DFT results

ωB97X-D3(BJ) gives the gas-phase ligand exchange NiCl2 + Ga(CH3)3 → Ni(CH3)Cl + Ga(CH3)2Cl a ΔS_rxn at 298 K and 1 bar of 25.2 J/(mol K) and a zero-point energy correction to the reaction enthalpy of -0.7 kJ/mol.
r2SCAN+rVV10 gives the etch step (*Si)2(*SiH)Si(OCH3) + HCl(g) → (*Si)2SiCl(OCH3) + *SiH2 (HCl breaking the Si-Si dimer bond) on silicon (100) surface in the 2×1 reconstruction with one hydrogen atom at each end of every dimer (supercell cross-section 1.18 nm²) an equilibrium length of the product's new Si-Cl bond of 2.08 Å and an equilibrium length of the product's new Si-H bond of 1.48 Å.
DFT (r2SCAN) predicts that cleavage through a sheet of Mn on Cu sites in the (111) plane of Cu in Fm-3m (6.03 Mn per nm² or 1 per 3 primitive cells of the plane, neutral cell, cut between atomic planes 2.06 Å apart) (remark: this method missed its lab check) has a change in relaxed work of separation per Mn atom (bulk-to-surface segregation energy, negative if embrittling) of -0.12 eV and a relative change in relaxed cleavage energy compared with the pristine crystal of -3.8 %.
rev-vdW-DF2 predicts that the reaction CH3* → CH2* + H* on Si-terminated tetragonal WSi2(112) precovered with 4.8 CH3 per nm² (1.24 nm² cell) (remark: this method missed its lab check on clean surfaces' barriers; the surface itself rearranges) has a reaction barrier measured from the adsorbed reactant of 0.50 eV, an Ea of the reverse step, with the products adsorbed apart as the reference of 0.83 eV and a ΔETS relative to the clean surface (gas-phase reference for both) of 0.29 eV.
rev-vdW-DF2 predicts that H₂* on Si-terminated IrSi(011) (b < a < c) at a preadsorbed Si coverage of 7.6 nm⁻² (cell cross-section 1.57 nm^2) has a sum of net atomic Bader charges over the adsorbate of -0.02 e, a change in surface work function after adsorption of 0.00 eV and an ω_max of the adsorbate (harmonic) of 4237 cm^-1.
r2SCAN+rVV10 gives the reaction O-Ni(dmamp)* + H2O → O-Ni(OH)* + Hdmamp (co-reactant's ligand exchange; following O-H* + Ni(dmamp)2 → O-Ni(dmamp)* + Hdmamp; the grafted Ni is bonded to one O and one OH of the surface; dmamp = 1-dimethylamino-2-methyl-2-propoxo) on alpha-cristobalite SiO₂ (101) surface, single silanol coverage 4.9 /nm² (periodic surface cell, 1.63 nm²) (remark: this method missed its lab check on barriers; a lower path may exist; a spin crossing wasn't calculated; the reference surface isn't in its lowest form; the reference surface relaxed to a lower form) a surface reaction barrier from the adsorbed reactant, E_act of 0.43 eV, an activation energy of the reverse reaction starting from the adsorbed products of 0.20 eV and an overall energy barrier including desorption (largest rise from any state to a later one) of 1.83 eV.
rev-vdW-DF2 gives the AlH₃ adsorbate on the Al/Ru-terminated RuAl(110) facet (remark: this method missed its lab check on binding energies) a ΔG of adsorption at 200 °C and a pressure of 10 Pa, harmonic adsorbate model of -2.72 eV, a ΔG of adsorption at 300 °C and a pressure of 10 Pa, harmonic adsorbate model of -2.49 eV and a ΔG of adsorption at 400 °C and a pressure of 10 Pa, harmonic adsorbate model of -2.27 eV.
B3LYP-D4/C-PCM gives the second transition state in the aqueous cleavage of the Si-O bond of Si-OH at a corner of the cube Si8O12, whose other corners bear H (a cluster model of SiO2) by water (3 further explicit waters, in pure water, associative path; at this point: 2 H transfers) a distance between the central Si and the leaving O of 1.694 Å and a magnitude of the imaginary vibrational frequency of 667 cm^-1.
rev-vdW-DF2 gives H₂* splitting into 2 H* on Ir(211) precovered with 2.2 hfac per nm² (1.82 nm² cell, hfac: hexafluoroacetylacetonate) (remark: the saddle is mainly another motion than the bond's breaking) a breaking H–H bond length in the transition state of 0.77 Å, a modulus of the imaginary harmonic frequency of the transition structure on a rigid slab of 226 cm^-1, a net Bader charge of the adsorbate at the transition state of 0.02 e and a zero-point energy correction to the forward activation energy of -0.03 eV.
DD-r2SCAN predicts that a defect pair of As at the N position and Mn at the Ga position in wurtzite GaN in P6₃mc (energetically preferred configuration in each charge state) (remark: not checked against measurements) has a (+/0) thermodynamic transition level above the valence band edge of 1.32 eV, a pressure dependence of the (+1/0) level above EV, d(ET − EV)/dP of 10 meV/GPa and a linear pressure coefficient of E_CBM − ε(+1/0) of 28 meV/GPa.
DFT-PBEsol gives the band of the antisymmetric W-F stretch of F bonded to Mo and W (2 modes per cell) at the reacting site after the step WF6 → WF5* + F* on clean Mo(110) (supercell cross-section 1.1 nm²) (remark: not checked against measurements; the product may have lower forms) an infrared intensity per cell for polarization perpendicular to the surface of 0.2 km/mol.
r2SCAN on HSE06 geometries predicts that F on O's site next to S on O's site in monoclinic HfO2 in P21/c (charge 0, spin 1/2, on the O site with 3 Hf at a mean 2.08 Å and the O site with 3 Hf at a mean 2.08 Å, about C1 symmetry, nucleus: Hf with 7 O at 2.05 to 2.26 Å, 3.17 Å from the atom with the most spin) (remark: this charge is never the stable one) has a Voronoi atomic spin population ρ of 0.139 electrons.